Formula  Symmetry  Theory  Result
ordered PbHf0.5Ti0.5O3  No. 225  DFT (PBE)  orientationally averaged effective hole mass (harmonic average) 0.453 m_0
ordered Pd2Ge0.5Sn0.5  No. 187  DFT (PBE)  average DOS within approximately ±0.2 eV of the Fermi level 0.465 states/eV per atom